Calculations on KV(HPO$_{3}$)$_{2}$ in Cmc2$_{1}$ with r²SCAN+U and HSE06 yield a frequency of the most intense IR-active phonon of 1017 cm⁻¹, an integrated IR intensity (strongest peak) of 2136 km/mol, a combined IR intensity of all vibrational modes of 8339 km/mol and a highest longitudinal-optic (LO) polar mode frequency of 2557 cm⁻¹.
With r²SCAN+rVV10 and r²SCAN, we obtain for Y$_{2}$AgAuSe$_{4}$ in P-6m2 a frequency of the most intense IR-active phonon of 164 cm⁻¹, an integrated IR intensity (strongest peak) of 1194 km/mol, a combined IR intensity of all vibrational modes of 1585 km/mol and a highest longitudinal-optic (LO) polar mode frequency of 277 cm⁻¹.
Calculations on Ca$_{4}$ZnO$_{5}$ in I4 with DFT (r2SCAN) yield a frequency of the most intense IR-active phonon of 272 cm⁻¹, an integrated IR intensity (strongest peak) of 1827 km/mol, a combined IR intensity of all vibrational modes of 6903 km/mol and a highest longitudinal-optic (LO) polar mode frequency of 580 cm⁻¹.
Calculations on AgCrHfSe$_{4}$ in Imma with r²SCAN and PBEsol+U yield a frequency of the most intense IR-active phonon of 117 cm⁻¹, an integrated IR intensity (strongest peak) of 511 km/mol, a combined IR intensity of all vibrational modes of 1847 km/mol and a highest longitudinal-optic (LO) polar mode frequency of 265 cm⁻¹.